CuH2S2O8 [P2_1/c]; r2SCAN+U+rVV10; bulk modulus 37 GPa
ordered CdSe0.2S0.8 [R3m]; the study of doping limits (r2SCAN, against HSE06's band edges); n-type doping limit below the conduction-band bottom -0.85 eV; p-type doping limit above the valence-band top -0.20 eV
Ni3MgLi2O8(210) surface [P4_332], no spin; r2SCAN; surface energy 1.8 J/m2
ZnSmAsO [R-3m]; HSEsol (remark: 4f moments left out); net magnetic moment 0.0 μB/atom
Bi2PbNi(103) surface [Pnma], no spin; r2SCAN; surface energy 0.2 J/m2
RuSiAsP [Pmc21], (120) surface; PBEsol; work function 4.9 eV
Ba2TlF5(11-20) surface [R3m]; r2SCAN+rVV10; surface energy 0.4 J/m2
Co2Y2CaSi3O12 [I4_1/acd]; r2SCAN+U; formation energy -3.1 eV/atom
Tl7Pb15Bi5O [R3m], (10-11) surface; r2SCAN (remark: on the O side of (10−11), O next to Pb, H to O); barrier to splitting adsorbed H2O in r2SCAN 0.25 eV; transition-state energy for splitting H2O in r2SCAN -0.1 eV; energy of H2O's fragments side by side in r2SCAN -0.29 eV
LaOBr [P4/nmm]; r2SCAN+rVV10; net magnetic moment 0.0 μB/atom
Sn6Al3PtPd5Ni3Hf9Li3 [Cm], neutral point defect v_Ni, Ni-rich; r2SCAN; formation energy 2.7 eV
Pb2Cu5Hf8 [Cmmm]; SCAN; theoretical band gap 0.0 eV